r2SCAN run on gallium zinc oxide (amorphous, 1 Ga per 5 Zn), Zn atom (bonded to 3 O; to 4 O without the defect; 3.70 Å from the defect) at interstitial H (charge -1; as a hydroxyl; nearest metals Zn at 2.5 Å, Zn at 2.5 Å, Zn at 2.8 Å, Zn at 2.9 Å and Ga at 3.0 Å) (remark: such values missed their lab check; a learned potential made the glass; metals trap two of the electrons, and in HSE06 such forms are almost never as stable as charge +1; includes a lasting rearrangement of the glass; the sign means little, as η is near 1) finished: nuclear quadrupole coupling constant C_Q of ⁶⁷Zn = 19.0 MHz, quadrupole asymmetry parameter η = 0.93